First-principles data

DFT (LDA) run on HfZrC2 (110) surface in P4/mmm, No. 123, 9.3 Å film (remark: doubtful: the k-mesh, or the interpolation on it, may be too coarse) finished: DOS near EF (about ±0.2 eV) = 0.162 states/eV per atom
DFT-PBE run on Ti3HfCN3 (11-20) surface in R3m, No. 160, 4.6 Å film finished: DOS near EF (about ±0.2 eV) = 0.435 states/eV per atom